DFT results

Crystal & Space group & System & Method & Remark & Result \\
\hline
TiSi & Pnma, orthorhombic & isolated [010] nanowire with a diameter of 1.02 nm, made, 20 atoms per repeat, as Ti10Si10, 300 K, current along the wire, by projection on atomic spheres & DFT (r2SCAN) & magnetic here, unlike the bulk, perhaps spuriously; another spin state competes & ballistic conductance projected onto the under-coordinated atoms, normalised to the total 78.0 % \\
W & Im-3m, cubic & freestanding 4.94-nm-thick (110)-oriented thin film, 22 atomic layers, 300 K, current along [1-1-1], by projection on atomic spheres & DFT (r2SCAN) & - & proportion of the total ballistic conductance G$_{bal}$ in atomic plane 1, counting from the top 8.6 %; proportion of the total ballistic conductance G$_{bal}$ in atomic plane 2, counting from the top 4.1 %; proportion of the total ballistic conductance G$_{bal}$ in atomic plane 3, counting from the top 4.4 %; proportion of the total ballistic conductance G$_{bal}$ in atomic plane 4, counting from the top 4.0 %; proportion of the total ballistic conductance G$_{bal}$ in atomic plane 5, counting from the top 4.0 %; proportion of the total ballistic conductance G$_{bal}$ in atomic plane 6, counting from the top 4.0 % \\
Co & P6$_{3}$/mmc, hexagonal & freestanding 1.84-nm-thick (11-20)-oriented thin film, 15 atomic layers, 300 K, current along [0001], by projection on atomic spheres & DFT (PBEsol) & a lower magnetic state may have been missed & proportion of the total ballistic conductance G$_{bal}$ in atomic plane 7, counting from the top 7.2 %; proportion of the total ballistic conductance G$_{bal}$ in atomic plane 8, counting from the top 7.3 %; proportion of the total ballistic conductance G$_{bal}$ in atomic plane 9, counting from the top 7.2 %; proportion of the total ballistic conductance G$_{bal}$ in atomic plane 10, counting from the top 7.3 %; proportion of the total ballistic conductance G$_{bal}$ in atomic plane 11, counting from the top 6.7 %; proportion of the total ballistic conductance G$_{bal}$ in atomic plane 12, counting from the top 6.7 % \\
TaP & I4$_{1}$md, tetragonal & freestanding 0.57-nm-thick (001)-oriented thin film, 4 atomic layers, unlike faces with the top one Ta-terminated, with 9 O atoms/nm² adsorbed in an ordered layer on the top face, 300 K, current along the less conductive in-plane <100> axis, by projection on atomic spheres & DFT (r2SCAN) & - & G$_{ads}$/G$_{total}$ (ballistic, adsorbed O) 5.6 %; layer-resolved ballistic conductance fraction (layer 1 from the top, Ta plane) 43.1 %; layer-resolved ballistic conductance fraction (layer 2 from the top, P plane) 3.7 %; layer-resolved ballistic conductance fraction (layer 3 from the top, Ta plane) 32.8 %; layer-resolved ballistic conductance fraction (layer 4 from the top, P plane) 14.8 % \\
IrSi & Pnma, orthorhombic & freestanding 1.66-nm-thick (101)-oriented thin film, 24 atomic layers, both faces Ir-terminated and cut 0.21 Å above the next Si layer, 300 K, current along [010], by projection on atomic spheres & DFT (r2SCAN) & magnetic here, unlike the bulk, perhaps spuriously; functionals differ widely on its moments & layer-resolved ballistic conductance fraction (layer 7 from the top, Ir plane) 11.5 %; layer-resolved ballistic conductance fraction (layer 8 from the top, Si plane) 0.6 %; layer-resolved ballistic conductance fraction (layer 9 from the top, Si plane) 0.5 %; layer-resolved ballistic conductance fraction (layer 10 from the top, Si plane) 0.4 %; layer-resolved ballistic conductance fraction (layer 11 from the top, Si plane) 0.4 %; layer-resolved ballistic conductance fraction (layer 12 from the top, Ir plane) 10.7 % \\
MoP & P-6m2, hexagonal & freestanding 0.65-nm-thick (11-20)-oriented thin film, 4 atomic layers, with 5.6 H atoms/nm² adsorbed in an ordered layer on the top face, 300 K, current along [0001], by projection on atomic spheres & DFT (r2SCAN) & magnetic here, unlike the bulk, perhaps spuriously; functionals differ widely on its moments & G$_{ads}$/G$_{total}$ (ballistic, adsorbed H) 0.3 %; proportion of the total ballistic conductance G$_{bal}$ on the Mo and P atoms of plane 1 from the top 26.7 %; proportion of the total ballistic conductance G$_{bal}$ on the Mo and P atoms of plane 2 from the top 19.4 %; proportion of the total ballistic conductance G$_{bal}$ on the Mo and P atoms of plane 3 from the top 22.0 %; proportion of the total ballistic conductance G$_{bal}$ on the Mo and P atoms of plane 4 from the top 31.7 % \\
TiAl & P4/mmm, tetragonal & freestanding 1.16-nm-thick (111)-oriented thin film, indices of the four-atom cell, 5 atomic layers, 300 K, current along [1-10], by projection on atomic spheres & DFT (r2SCAN) & magnetic here, unlike the bulk, perhaps spuriously & proportion of the total ballistic conductance G$_{bal}$ on the Al and Ti atoms of plane 1 from the top 18.3 %; proportion of the total ballistic conductance G$_{bal}$ on the Al and Ti atoms of plane 2 from the top 23.0 %; proportion of the total ballistic conductance G$_{bal}$ on the Al and Ti atoms of plane 3 from the top 17.4 % \\